compound; case; method; remark; piezoelectric coefficient d33 [pm/V]; piezoelectric coefficient d31 [pm/V]; piezoelectric coefficient d32 [pm/V]; piezoelectric coefficient d15 [pm/V]; piezoelectric coefficient d24 [pm/V]; effective piezoelectric coefficient d33,f of a clamped film along c [pm/V]
cation-codoped polar orthorhombic HfO₂ containing La (3.12% of cation sites) and P (3.12% of cation sites); fully relaxed (zero stress), one Hf₃₀LaPO₆₄ SQS realization, single ferroelectric domain, Voigt axes 1 ∥ long lattice vector and 3 ∥ P counted from fluorite; DFT-r2SCAN; not checked against measurements; -1.0; -5.2; -1.8; -3.2; 7.1; -3.19